Computed values

Zr4InAlC2 (P-6m2) / DFT (r2SCAN) / mean Bader charge (Zr): 1.59 e / mean Bader charge (In): -0.95 e / mean Bader charge (Al): -0.96 e / mean Bader charge (C): -2.22 e
Fe₂MnCr₅Nb₄ (Amm2, no. 38) / DFT (r2SCAN) / mean Bader charge (Nb): 0.74 e / mean Bader charge (Cr): -0.21 e / mean Bader charge (Mn): -0.55 e / mean Bader charge (Fe): -0.67 e
Cu3Co3Te2O16 (P1) / r2SCAN+U / mean Bader charge (Cu): 1.47 e / mean Bader charge (Co): 1.56 e / mean Bader charge (Te): 3.36 e / mean Bader charge (O): -0.99 e
Zr₂MgSc₉ (P4/mmm, no. 123) / DFT (r2SCAN) / mean Bader charge (Sc): 0.65 e / mean Bader charge (Mg): -0.81 e / mean Bader charge (Zr): -2.51 e
Ba3Al2Sn3 (Cmcm) / DFT (r2SCAN) / mean Bader charge (Ba): 1.17 e / mean Bader charge (Al): 0.54 e / mean Bader charge (Sn): -1.53 e
BiCdSrK₂Sb (Pmc2₁, no. 26) / r2SCAN+rVV10 / mean Bader charge (K): 0.72 e / mean Bader charge (Sr): 1.39 e / mean Bader charge (Cd): 0.10 e / mean Bader charge (Bi): -1.50 e / mean Bader charge (Sb): -1.43 e
Rb₂SeBr₄Cl₂ (I4/mmm, no. 139) / r2SCAN+rVV10 / mean Bader charge (Rb): 0.87 e / mean Bader charge (Se): 1.00 e / mean Bader charge (Br): -0.43 e / mean Bader charge (Cl): -0.52 e
ThCs₂IBr₅ (I4mm, no. 107) / r2SCAN+rVV10 / mean Bader charge (Cs): 0.86 e / mean Bader charge (Th): 2.40 e / mean Bader charge (I): -0.65 e / mean Bader charge (Br): -0.70 e
SrCaZn3 (Cmcm) / DFT (r2SCAN) / mean Bader charge (Sr): 1.35 e / mean Bader charge (Ca): 1.31 e / mean Bader charge (Zn): -0.89 e
CaGeF₆ (R3̄, no. 148) / DFT (r2SCAN) / mean Bader charge (Ca): 1.73 e / mean Bader charge (Ge): 2.83 e / mean Bader charge (F): -0.76 e
ZnPt₂Ni (Cmmm, no. 65) / DFT (r2SCAN) / mean Bader charge (Ni): 0.40 e / mean Bader charge (Pt): -0.55 e / mean Bader charge (Zn): 0.69 e
PmLiS₂ (R3̄m, no. 166) / DFT (r2SCAN) / mean Bader charge (Li): 0.91 e / mean Bader charge (Pm): 1.94 e / mean Bader charge (S): -1.43 e
AuNdSb₂ (P4/nmm, no. 129) / r2SCAN+rVV10 / mean Bader charge (Nd): 1.53 e / mean Bader charge (Au): -0.57 e / mean Bader charge (Sb): -0.48 e
ZnPtZrMg (F4̄3m, no. 216) / DFT (r2SCAN) / mean Bader charge (Mg): 1.59 e / mean Bader charge (Zr): 1.55 e / mean Bader charge (Pt): -2.47 e / mean Bader charge (Zn): -0.68 e
FeLiK₂H₆ (P3̄m1, no. 164) / DFT (r2SCAN) / mean Bader charge (K): 0.82 e / mean Bader charge (Li): 0.86 e / mean Bader charge (Fe): 0.66 e / mean Bader charge (H): -0.53 e
Rh₂NiB (Pnma, no. 62) / DFT (r2SCAN) / mean Bader charge (Ni): 0.26 e / mean Bader charge (Rh): -0.13 e / mean Bader charge (B): 0.00 e
In₂Pt₉Cr (P4/mmm, no. 123) / DFT (r2SCAN) / mean Bader charge (Cr): 1.22 e / mean Bader charge (Pt): -0.39 e / mean Bader charge (In): 1.13 e
Pb9As4S15 (R3m) / r2SCAN+rVV10 / mean Bader charge (Pb): 1.09 e / mean Bader charge (As): 0.82 e / mean Bader charge (S): -0.87 e
Ca2V3O8 (C2/m) / r2SCAN+U / mean Bader charge (Ca): 1.63 e / mean Bader charge (V): 2.19 e / mean Bader charge (O): -1.23 e
ScCuSrSeS₂ (Cmcm, no. 63) / DFT (r2SCAN) / mean Bader charge (Sr): 1.54 e / mean Bader charge (Cu): 0.36 e / mean Bader charge (Sc): 1.84 e / mean Bader charge (Se): -1.17 e / mean Bader charge (S): -1.28 e
AlPdRuSc (F4̄3m, no. 216) / DFT (r2SCAN) / mean Bader charge (Sc): 1.56 e / mean Bader charge (Ru): -1.63 e / mean Bader charge (Pd): -1.46 e / mean Bader charge (Al): 1.53 e
TaCrCuS₄ (Imma, no. 74) / DFT (r2SCAN) / mean Bader charge (Cu): 0.59 e / mean Bader charge (Cr): 1.38 e / mean Bader charge (Ta): 2.04 e / mean Bader charge (S): -1.00 e
Ga₃Co₈Mn₄Si (R3̄m, no. 166) / DFT (r2SCAN) / mean Bader charge (Mn): 0.55 e / mean Bader charge (Co): -0.38 e / mean Bader charge (Ga): 0.21 e / mean Bader charge (Si): 0.16 e
MoTi₃As₄ (P3̄m1, no. 164) / DFT (r2SCAN) / mean Bader charge (Ti): 1.43 e / mean Bader charge (Mo): 0.83 e / mean Bader charge (As): -1.28 e